Computed values

Ba2Rh2Cu (Immm) by r²SCAN => wavelength (dip in reflectance) 450 nm, reflectance (dip in reflectance) 46 %
Na3CmF8 (I4/mmm) by r²SCAN => nearest neighbours (Cm–F) 2.20 Å, nearest neighbours (Na–F) 2.38 Å
RhVO4 (Cmmm) by r²SCAN => permittivity at 633 nm (ε1) 5.6, permittivity at 633 nm (ε2) 12
Hf3CoAl3Ge2 (P-62m, #189) by r²SCAN => plasma frequency 3.13 eV, rms Fermi velocity 4.08 ×10⁵ m/s, resistivity times mean free path 21.9 ×10⁻¹⁶ Ω m², lowest plasma frequency 2.86 eV, highest plasma frequency 3.25 eV, resistivity times mean free path along best axis 20.9 ×10⁻¹⁶ Ω m²
ScWN3 (P21/m) by r²SCAN => bulk modulus 101 GPa
CaPdCu4 (P-6m2, #187) by r²SCAN => elastic constant (C11) 158 GPa, elastic constant (C12) 75.0 GPa, elastic constant (C13) 81.4 GPa, elastic constant (C33) 213 GPa, elastic constant (C44) 45.1 GPa
PbFCl-type CaBrF (P4/nmm) by r2SCAN+rVV10 => mean Bader basin volume (Ca) 12.4 Å³, mean Bader basin volume (Br) 34.5 Å³, mean Bader basin volume (F) 12.6 Å³
Mg5Ag (P4/mmm, #123) by r²SCAN => calculated band gap 0.00 eV
Y2Rh2Zn (Immm, #71) by r²SCAN => bulk modulus 113 GPa
MgZn3 (P63/mmc) by r²SCAN => formation energy -0.08 eV/atom
In3Sn (Immm) by r²SCAN => nearest neighbours (In–Sn) 3.25 Å
Na3TeO3F3 (R3, #146) by r²SCAN => field gradient Vzz (F) 13.5 ×10²¹ V/m², field gradient's asymmetry (F) 0.05
Mg4Ni3Sn8 (P-4m2, #115) by r²SCAN => interband ε2 (0.5 eV) 122, interband ε2 (0.75 eV) 60, interband ε2 (1 eV) 49, interband ε2 (1.25 eV) 38, interband ε2 (1.5 eV) 30, interband ε2 (2 eV) 23
Cs2PuO2Br4 (C2/m, #12) by r2SCAN+rVV10 => energy above hull 70 meV/atom, cohesive energy 3.96 eV/atom, density 4.98 g/cm³, formation energy with spin-orbit coupling -2.116 eV/atom
Y2Zn2InAl (Cm, #8) by r²SCAN => formation energy -0.53 eV/atom
Pt2Cm5O12 (C2/m, #12) by r²SCAN => volume 14.2 Å³/atom